Task: estimate the RPBE//rev-vdW-DF2 result for the reaction Rh(EtCp)(cod)* → Rh(cyclo[CH2CH2CHCHCH2CHCHCH])(EtCp)* + H* on Rh(211) precovered with 7.9 NH per nm² (1.78 nm² cell, cod: 1,5-cyclooctadiene) (remark: it binds differently on the clean surface).
Answer: energy of the transition state less that on the clean surface, both relative to the gas 1.24 eV

Q: What does optB88-vdW//rev-vdW-DF2 give for the reaction Ru(acac)2(CO)2* → Ru(acac)(CO)2* + acac* on Ru(10-15) precovered with 5.9 NH per nm² (1.69 nm² cell, acac: acetylacetonate) (remark: the same calculation in rev-vdW-DF2 missed its lab check on clean surfaces' barriers; the layer rearranges into a higher form than its reference, and a lower one may exist; the search may have missed a lower arrangement of the layer; the clean surface was searched harder than the layer; DFT didn't follow the whole path; the clean surface's value is doubtful; it binds differently on the clean surface)?
A: The energy of the transition state less that on the clean surface, both relative to the gas is 2.50 eV.

Task: estimate the rev-vdW-DF2 result for the reaction H2* → 2 H* on Mo(321) precovered with 1.8 C6H6 per nm² (1.67 nm² cell) (remark: this method missed its lab check on clean surfaces' barriers; the clean surface's cell may differ in width).
Answer: energy of the transition state less that on the clean surface, both relative to the gas 0.10 eV

Q: What does RPBE//rev-vdW-DF2 give for the dissociation of adsorbed HCHO to adsorbed CH2 and O on Ir(111) with 3.1 preadsorbed acetylacetonate ligands per nm² (1.61 nm² cell, acac: acetylacetonate) (remark: the layer has a lower arrangement that the search missed; the barrier may be too high, as the path starts above the reactants' lowest state; the search may have missed a lower arrangement of the layer; the clean surface's cell may differ in width)?
A: The energy of the transition state less that on the clean surface, both relative to the gas is 1.41 eV.